compound	case	method	remark	Arrhenius activation energy of the reaction from the adsorbed state (250 °C) [eV]	log10 of the rate constant of the reaction from the adsorbed state in s⁻¹ (250 °C)	log10 of the reverse rate constant in s⁻¹ (250 °C)	log10 of the reaction probability per collision (250 °C)
methylated amorphous SiO2 (a model of SiOCH), with 2.8 Si-CH3 and 1.4 OH per nm²	reaction O-H* + TiCl4 → O-TiCl3* + HCl, 1.45 nm² cell, gas at 10 Pa	transition-state theory on optB88-vdW//r²SCAN+rVV10	r2SCAN+rVV10 missed its lab check on sticking probabilities; one patch of a glass that a learned potential made; the slab may have a lower form	0.41	8.7	6.2	-2.9